{"compound": "YPtAg", "space_group": "Cmcm", "system": "(010) surface, 9.5 Å film", "method": "HSE06", "work function Φ [eV]": 2.66}
{"compound": "SrPtZn", "space_group": "P-6m2", "system": "(11-20) surface, 10.8 Å film", "method": "r2SCAN+rVV10", "work function Φ [eV]": 3.20}
{"compound": "FeCo2Ni2", "space_group": "R3m", "system": "(11-20) surface, 6.1 Å film", "method": "LDA", "work function Φ [eV]": 4.36}
{"compound": "La4CoBi2", "space_group": "I4/mmm", "system": "(100) surface, 9.9 Å film", "method": "HISS", "work function Φ [eV]": 2.87}
{"compound": "orthorhombic ZrCoGe(010) surface", "space_group": "Pnma, No. 62", "system": "3.9 Å slab", "method": "r2SCAN+rVV10", "work function Φ [eV]": 4.42}
{"compound": "HfZr₃Nb", "system": "(010) thin film, around 14 Å in thickness, indices relative to the ordered structure's axes", "method": "HSE06", "work function Φ [eV]": 3.83}
{"compound": "tetragonal YRhAu₂(100) surface", "space_group": "I4/mmm, No. 139", "system": "4.0 Å slab", "method": "r2SCAN+SOC", "work function Φ [eV]": 3.70}
{"compound": "RuCuZn₂", "system": "(110) thin film, thickness ≈ 8 Å, Ag substituted for the outermost Cu", "method": "AM05", "work function Φ [eV]": 4.41}
{"compound": "Ca₅Zn₄Ge", "system": "(110) thin film, around 10 Å in thickness, indices relative to the ordered structure's axes", "method": "r²SCAN", "work function Φ [eV]": 3.12}
{"compound": "PdNi₄", "system": "(110) thin film, parent-cubic {100} orientation, thickness of about 9 Å, with replacement of the outermost palladium by platinum", "method": "LDA", "work function Φ [eV]": 5.29}
{"compound": "rhombohedral Ba₂MgAu(11-20) surface", "space_group": "R3m, No. 160", "system": "9.5 Å slab", "method": "vdW-DF-C09", "work function Φ [eV]": 1.62}
{"compound": "tetragonal TaNbCrFe(110) surface", "space_group": "P4mm, No. 99", "system": "4.3 Å slab", "method": "HSE06", "work function Φ [eV]": 4.51}
{"compound": "tetragonal Zr₃Ag₅(110) surface", "space_group": "P4/mmm, No. 123", "system": "11.8 Å slab", "method": "HSE06", "work function Φ [eV]": 4.17}
{"compound": "tetragonal LaScAl₂(110) surface", "space_group": "P4/mmm, No. 123", "system": "7.5 Å slab", "method": "HSE06", "work function Φ [eV]": 3.39}
{"compound": "orthorhombic NbNiSi(100) surface", "space_group": "Pnma, No. 62", "system": "9.3 Å slab", "method": "PBEsol", "work function Φ [eV]": 3.33}
{"compound": "Ba2Zn2Al", "space_group": "C2/m", "system": "(010) surface, 7.4 Å film", "method": "PBEsol", "work function Φ [eV]": 1.96}
{"compound": "orthorhombic Pd₄Ni₂Ge₂Si(010) surface", "space_group": "Amm2, No. 38", "system": "16.3 Å slab", "method": "HISS", "work function Φ [eV]": 4.67}
{"compound": "HfCoNiGa", "space_group": "F-43m", "system": "(110) surface, 8.5 Å film", "method": "r²SCAN", "work function Φ [eV]": 4.23}
{"compound": "TiMoC", "system": "(11-20) thin film, approximately 8 Å thick", "method": "PBEsol", "work function Φ [eV]": 3.42}
{"compound": "Hf2NbGa", "system": "(110) film, about 7 Å thick, with In for the outermost Ga", "method": "LDA", "work function Φ [eV]": 4.76}
{"compound": "CaAu₃Zn₃", "system": "(0001) thin film, thickness t ≈ 10 Å (ordered-cell indices), Sr substitution at the outermost Ca sites", "method": "HSE06", "work function Φ [eV]": 2.80}
{"compound": "MgAgCu2", "system": "(100) film, about 10 Å thick ({110} on the underlying tetragonal axes), with Au for the outermost Ag", "method": "HSE06", "work function Φ [eV]": 3.92}
{"compound": "rhombohedral V₃Mo₂(11-20) surface", "space_group": "R-3m, No. 166", "system": "6.3 Å slab", "method": "PBEsol", "work function Φ [eV]": 4.81}
{"compound": "SrMgPd", "system": "(100) thin film, approximately 8 Å thick", "method": "HISS", "work function Φ [eV]": 3.59}